Computed values

## bixbyite indium oxide (No. 206), oxygen vacancy, charge +1, spin 1/2, about C1 symmetry, nucleus: In with 5 O at 2.08 to 2.19 Å, with the most spin
PBEsol on HSE06 geometries results
remark: probably depends on the cell's size
quadrupolar coupling constant CQ of ¹¹⁵In: -177 MHz
net unpaired spin inside the atomic Voronoi polyhedron: 0.067 electrons